| formula | system | theory | remark | result |
|---|---|---|---|---|
| clean Ta(110) surface | C atom (in C14H17Ru; bonded to 2 C, and to 3 Ta of the surface) of reacted Ru(EtCp)2 (split into C14H17Ru (on Ta) and H (on Ta)), areal coverage of 0.81 per square nanometer | PBEsol ΔSCF on r²SCAN+rVV10 geometries | not checked against measurements; other products may be lower | core-level C 1s binding-energy shift (relative to C bonded to H, 2 C and Ru in gaseous Ru(EtCp)2, the higher in binding energy of 2 such, after adding the adsorbate-free surface's work function) -0.95 eV |
| α-cristobalite SiO2(101) surface with 4.9 single silanol groups per nm² | C atom (in C16H42N4Zr; bonded to 2 H, N and C; one of 8 alike) of reacted Zr(NEt2)4 (turned into C16H42N4Zr (with H2 from the slab, on O)), areal coverage of 0.61 per square nanometer | HSE06 ΔSCF on r²SCAN+rVV10 geometries | not checked against measurements; other products may be lower | core-level C 1s binding-energy shift (relative to C bonded to 2 H, N and C in gaseous Zr(NEt2)4, a mean over 8 such atoms) 1.00 eV |
| OH-terminated m-HfO2(-111) (terminal OH: 2.3 nm⁻², bridging OH: 2.3 nm⁻²) | C atom (in C6H19N3OTa; bonded to 3 H and N; one of 6 alike) of the adsorbed product of the step O-Ta(NMe2)4* + H2O → O-Ta(NMe2)3(OH)* + HNMe2 (earlier: Ta(NMe2)5 binds at O-H and loses NMe2 as HNMe2), areal coverage of 0.76 per square nanometer | HSE06 ΔSCF on r²SCAN+rVV10 geometries | not checked against measurements; the product may have lower forms | C 1s XPS binding-energy shift relative to C bonded to 3 H and N in gas-phase pentakis(dimethylamino)tantalum -0.16 eV |
| bare a-InGaZnO4 | C atom (bonded to 3 H and C; one of 2 alike) of intact adsorbed iPrOH, areal coverage of 0.86 per square nanometer | r²SCAN ΔSCF on r²SCAN+rVV10 geometries | not checked against measurements; one small patch, and a learned potential made the glass | C 1s XPS binding-energy shift relative to C bonded to 3 H and C in gaseous propan-2-ol, mean over 2 such atoms -0.01 eV; initial-state part of the C 1s shift (relative to C bonded to 3 H and C in gaseous iPrOH, a mean over 2 such atoms) 1.12 eV; final-state (screening) part of the C 1s shift (relative to C bonded to 3 H and C in gaseous iPrOH, a mean over 2 such atoms) -1.13 eV |
| β-Si3N4(0001) with 6.0 F and 6.0 NH per nm² | C atom (bonded to 3 H and C; one of 2 alike) of intact adsorbed AlMe2(OiPr), coverage 0.67 per nm² | PBEsol ΔSCF on r²SCAN+rVV10 geometries | not checked against measurements; at best metastable, as a reacted form is lower | C 1s core-level shift with respect to C bound to 3 H and one C in gas-phase dimethylaluminum isopropoxide (DMAI) -0.81 eV |
| monoclinic ZrO2(-111) hydroxylated to 4.5 bridged OH groups/nm² | C atom (in C2H6Ga; bonded to 3 H and Ga; one of 2 alike) of the adsorbed product of the step O-H* + GaMe3 → O-GaMe2* + CH4, areal coverage of 0.75 per square nanometer | r²SCAN ΔSCF on r²SCAN+rVV10 geometries | not checked against measurements; the product may have lower forms | C 1s core-level shift relative to C bonded to 3 H and Ga in gas-phase GaMe3 -1.18 eV; initial-state effect on the C 1s BE shift relative to the C atom bonded to 3 H and Ga in GaMe3 vapor 0.07 eV; ΔBE_final(C 1s) vs. gas-phase GaMe3, C with 3 H and Ga neighbours -1.25 eV |
| (2×2) phase of fcc-site O on Ir(111) at 1/4 ML coverage | C atom (in C4H11NSi; bonded to 2 H, N and C; one of 2 alike) of reacted SiH3(NEt2) (split into C4H11NSi (on Ir and O), OH (with O from the slab, with no bond to the surface) and H (on Ir)), areal coverage of 0.98 per square nanometer | PBEsol ΔSCF on r²SCAN+rVV10 geometries | not checked against measurements; other products may be lower | core-level C 1s binding-energy shift (relative to C bonded to 2 H, N and C in gaseous SiH3(NEt2), after adding the adsorbate-free surface's work function) -0.73 eV |
| bare NiSi (010) substrate (Pnma axes, b < a, c) | C atom (bonded to 2 C and N; one of 2 alike) of intact adsorbed benzotriazole, areal coverage of 0.89 per square nanometer | PBEsol ΔSCF on r²SCAN+rVV10 geometries | not checked against measurements; the thin slab distorts; the surface is metastable, as it has a lower form | core-level C 1s binding-energy shift (relative to C bonded to N and 2 C in gaseous benzotriazole, a mean over 2 such atoms, after adding the adsorbate-free surface's work function) -1.25 eV |
| Ge(100)-(2×1), with one OH and one H on each dimer, and every OH on the same side of the row | C atom (in C4H10AlO; bonded to 3 H and Al) of the adsorbed product of the step O-H* + AlMe2(OiPr) → O-AlMe(OiPr)* + CH4, coverage 0.78 per nm² | r²SCAN ΔSCF on r²SCAN+rVV10 geometries | not checked against measurements; the product may have lower forms | C 1s XPS chemical shift vs. gas-phase DMAI (its C bonded to 3 H and Al) -1.49 eV; initial-state part of the C 1s shift (relative to C bonded to 3 H and Al in gaseous AlMe2(OiPr)) -0.32 eV; screening contribution to the C 1s CLS vs. C bonded to 3 H and Al in gas-phase dimethylaluminum isopropoxide -1.17 eV |
| α-Al2O3 (0001) (hydroxylated, bridging OH: 15.3 nm⁻²) | C atom (bonded to H, O and 2 C; C-O 1.43 Å, C-C 1.52 Å; one of 3 alike) of intact adsorbed Ti(OiPr)4, areal coverage of 0.73 per square nanometer | PBEsol ΔSCF on r²SCAN+rVV10 geometries | not checked against measurements | core-level C 1s binding-energy shift (relative to C bonded to H, O and 2 C in gaseous Ti(OiPr)4) -0.88 eV |
| NH2/H-terminated Si(100)-(2×1) (one of each per dimer, all NH2 on the same side of the dimer row) | C atom (in C5H2F6O2; bonded to H and 2 C) of reacted hexafluoroacetylacetone (enol) (inserted into a surface Si-Si bond), areal coverage of 0.85 per square nanometer | HSE06 ΔSCF on r²SCAN+rVV10 geometries | not checked against measurements; other products may be lower | C 1s XPS chemical shift with respect to gaseous hfacH (C bonded to H and 2 C) -2.63 eV |
| (100)-oriented Si0.5Ge0.5 with a bare surface (tilted dimers, p(2×2) superstructure) | C atom (bonded to 2 H, O and C) of intact adsorbed EtOH, areal coverage of 0.82 per square nanometer | r²SCAN ΔSCF on r²SCAN+rVV10 geometries | not checked against measurements; one random arrangement of the alloy; less sure, as electrons probably drifted into a level that the hole pulls down | C 1s binding energy shift relative to gas-phase C2H5OH (C bonded to 2 H, O and C) -0.20 eV; final-state (screening) part of the C 1s shift (relative to C bonded to 2 H, O and C in gaseous EtOH) -2.23 eV |